First-principles data

Within r2SCAN, ErP (space group Fm-3m) is found to have a bare intraband plasma frequency ħω_p of 2.04 eV, a lowest plasmon excitation energy of 16.99 eV, an α<sub>s</sub> (opaque sample) of 63 %, a VLT (10 nm film) of 41 % and an interband ε<sub>2</sub> averaged over 800–2500 nm of 6.5.